Simulation summary

| Formula | Case | Method | Remark | Result |
|---|---|---|---|---|
| gaseous InClI2⁻ | doublet, anion of: chlorodiiodoindium | ωB97X-D3(BJ) | - | Hirshfeld charge q(In) 0.17 e; Hirshfeld charge q(Cl) -0.41 e; per-atom I Hirshfeld charge -0.38 e; Hirshfeld spin population ρ_spin(In) 0.61; Hirshfeld spin population ρ_spin(Cl) 0.09; Hirshfeld spin on each I 0.15 |
| gaseous InMeI | name: iodo(methyl)indium | ωB97X-D3(BJ) | - | Hirshfeld charge q(In) 0.38 e; methyl ligand charge (Hirshfeld) -0.13 e; Hirshfeld charge q(I) -0.25 e; Hirshfeld spin population ρ_spin(In) 0.63; Hirshfeld spin population on the methyl ligand 0.23; Hirshfeld spin population ρ_spin(I) 0.14 |
| gaseous In(SiCl3)Cl2⁺ | doublet, cation of: dichloro(trichlorosilyl)indium | ωB97X-D3(BJ) | - | Hirshfeld charge q(In) 0.68 e; Hirshfeld charge on the trichlorosilyl ligand 0.51 e; Hirshfeld partial charge of each terminal Cl ligand at the In center -0.10 e; Hirshfeld spin population ρ_spin(In) 0.22; Hirshfeld spin population on the trichlorosilyl ligand 0.58; Hirshfeld spin population on each terminal Cl atom bonded to the central In 0.1 |
| gaseous InCl3(NHMe2) | name: trichloro(dimethylamine)indium | ωB97X-D3(BJ) | - | Hirshfeld charge q(In) 0.53 e; per-atom Cl Hirshfeld charge -0.28 e; Hirshfeld charge on the dimethylamine ligand 0.31 e |
| gaseous InMe(SiMe3)⁻ | singlet, anion of: methyl(trimethylsilyl)indium | ωB97X-D3(BJ) | - | Hirshfeld charge q(In) -0.20 e; methyl ligand charge (Hirshfeld) -0.38 e; Hirshfeld charge on the trimethylsilyl ligand -0.42 e |
| gaseous In(MeCp)⁺ | doublet, cation of: (methylcyclopentadienyl)indium | ωB97X-D3(BJ) | a structure keeps a stray imaginary mode | Hirshfeld charge q(In) 0.60 e; Hirshfeld charge q(MeCp) 0.40 e; Hirshfeld spin population ρ_spin(In) 0.06; Hirshfeld ρ_spin(MeCp) 0.94 |
| gaseous In(OSiH3)⁻ | doublet, anion of: (siloxo)indium | ωB97X-D3(BJ) | - | Hirshfeld charge q(In) -0.36 e; Hirshfeld charge on the siloxo ligand -0.64 e; Hirshfeld spin population ρ_spin(In) 0.91; Hirshfeld spin population on the siloxo ligand 0.09 |
| gaseous In(iPr)2 | name: diisopropylindium | ωB97X-D3(BJ) | - | Hirshfeld charge q(In) 0.32 e; Hirshfeld charge on each isopropyl ligand -0.16 e; Hirshfeld spin population ρ_spin(In) 0.66; Hirshfeld spin population on each isopropyl ligand 0.17 |
| gaseous In(NMe2)3⁻ | doublet, anion of: tris(dimethylamido)indium | ωB97X-D3(BJ) | - | Hirshfeld charge q(In) 0.31 e; Hirshfeld group charge per coordinated dimethylamide -0.44 e; Hirshfeld spin population ρ_spin(In) 0.63; Hirshfeld spin population on each NMe2 ligand 0.13 |
| gaseous InHMe2⁻ | doublet, anion of: hydridodimethylindium | ωB97X-D3(BJ) | - | Hirshfeld charge q(In) -0.02 e; charge from Hirshfeld population analysis on the lone H bound to the central In -0.24 e; Hirshfeld partial charge on each Me ligand -0.37 e; Hirshfeld spin population ρ_spin(In) 0.77; net Hirshfeld spin population at the lone H ligand of the central In 0.06; unpaired spin population on each methyl ligand from Hirshfeld analysis 0.09 |
| gaseous InMe2(tBu)⁺ | doublet, cation of: (tert-butyl)dimethylindium | ωB97X-D3(BJ) | - | Hirshfeld charge q(In) 0.74 e; Hirshfeld partial charge on each Me ligand -0.04 e; Hirshfeld charge of the tBu ligand 0.34 e; Hirshfeld spin population ρ_spin(In) 0.14; unpaired spin population on each methyl ligand from Hirshfeld analysis 0.04; Hirshfeld spin population on the tert-butyl ligand 0.79 |
| gaseous InMe2(OH)⁺ | doublet, cation of: hydroxodimethylindium | ωB97X-D3(BJ) | - | Hirshfeld charge q(In) 0.89 e; lowest sum of Hirshfeld atomic charges over one CH3 ligand 0.06 e; Hirshfeld charge per methyl ligand (most positive value) 0.24 e; hydroxo ligand Hirshfeld charge q(OH) -0.18 e; Hirshfeld spin population ρ_spin(In) 0.14; lowest spin population on any one methyl ligand from Hirshfeld analysis 0.09 |
| gaseous InMe(OiPr)⁻ | singlet, anion of: isopropoxo(methyl)indium | ωB97X-D3(BJ) | - | Hirshfeld charge q(In) -0.05 e; methyl ligand charge (Hirshfeld) -0.41 e; total Hirshfeld charge of the OCH(CH₃)₂ fragment -0.54 e |
| gaseous InMe2⁻ | singlet, anion of: dimethylindium | ωB97X-D3(BJ) | - | Hirshfeld charge q(In) -0.16 e; Hirshfeld partial charge on each Me ligand -0.42 e |
| gaseous InMe(NEtMe)⁻ | singlet, anion of: (ethylmethylamido)(methyl)indium | ωB97X-D3(BJ) | - | Hirshfeld charge q(In) -0.09 e; methyl ligand charge (Hirshfeld) -0.40 e; Hirshfeld charge of the ethylmethylamido group -0.51 e |
| gaseous InHF⁻ | singlet, anion of: fluorohydridoindium | ωB97X-D3(BJ) | - | Hirshfeld charge q(In) -0.19 e; Hirshfeld charge q(H) -0.30 e; Hirshfeld charge q(F) -0.51 e |